DFT results

[DFT (r2SCAN)] PtNi3Al4 [I4/mmm], (100) surface, 8.2 Å film: mean NN distance = 2.452 Å, separation of the film's two opposite outermost atomic planes = 6.331 Å, minimum atomic pair distance r_min = 2.367 Å
[DFT-PBEsol] NiV2Se4 (010) [C2/m, no. 12], d_slab = 5.0 Å: near-Fermi-level density of states (DOS, window half-width ≈ 0.2 eV) = 0.541 states/eV per atom
[optB86b-vdW] ordered Hf0.5Zr0.5O [P321, no. 150]: near-Fermi-level density of states (DOS, window half-width ≈ 0.4 eV) = 0.068 states/eV per atom
[BEEF-vdW] SrSc4Zn5 (101) [P4/mmm, no. 123], d_slab = 10.0 Å (remark: doubtful: it includes the strain energy of another functional's geometry): E_surf = 1.2 J m-2
[DFT-PBEsol] FeNi2 [P-62m, no. 189]: volume per atom = 11 Å³ per atom
[optPBE-vdW] Pd2Ga2Al [P-3m1]: near-Fermi-level density of states (DOS, window half-width ≈ 0.4 eV) = 0.268 states/eV per atom
[DFT (r2SCAN)] Cd4O2SeS [I-4]: bulk modulus K = 78 GPa
[DFT-PBEsol] NaLiMnIBr3 [P1]: polycrystalline P-wave velocity = 1.669 km/s, transverse elastic wave velocity in the polycrystal = 0.831 km/s, elastic Debye temperature θ_D = 87.02 K